Calculated properties

| Compound | Symmetry | Functional | Cell volume per atom [Å^3/atom] |
|---|---|---|---|
| AgCu2SbS4 | I-42m | r²SCAN | 20.8 |
| CaGe6N8 | Imm2 | r²SCAN | 13.6 |